Calculated properties

HfTiGe2O8 (I-4) by optB88-vdW (remark: doubtful: it includes the strain energy of another functional's geometry) -> enthalpy of mixing ΔH_mix from the I41/a end members HfGeO4 and TiGeO4 12.12 meV per atom